Calculated properties

Within HSE06 on r2SCAN geometries, a Ga atom (bonded to 4 O; 2.84 Å from the defect) at interstitial H (charge -1; as H on metal; nearest metals Zn at 1.7 Å, Zn at 1.7 Å, Ga at 2.8 Å, Zn at 3.4 Å and Ga at 3.5 Å) in amorphous InGaZnO4 (remark: such values missed their lab check; a learned potential made the glass; usually not the lowest form at this charge; includes a lasting rearrangement of the glass) is found to have a ⁷¹Ga quadrupole coupling C_Q (eQV_zz/h) of 24.7 MHz. A Ga atom (bonded to 4 O; 3.80 Å from the defect) at interstitial H (charge +1; as a hydroxyl; nearest metals Ga at 2.3 Å, Ga at 2.3 Å, Ga at 2.8 Å, Ga at 2.8 Å and Ga at 3.2 Å) in amorphous Ga2O3 was studied in LAK on r2SCAN geometries (remark: such values missed their lab check; a learned potential made the glass), where its ⁷¹Ga quadrupole coupling C_Q (eQV_zz/h) equals 19.8 MHz.